First-principles data

compound; space group; case; method; remark; calculated energy gap [eV]
AuGaSeTe; P3m1, no. 156; under 2 GPa pressure; DFT-PBEsol; -; 0.00
CdPbSSe; P3m1; on the lattice of CdHgSSe; hybrid DFT (HSE06); -; 1.07
MoSeTe; R3m; +2.4% biaxial strain in the (0001) plane, other dimensions held; optB86b-vdW; -; 0.57
CaMgZn4As4; P2/m, no. 10; -; DFT-PBEsol; doubtful: the gap is so narrow that the bands may be crossed or inverted; 0.06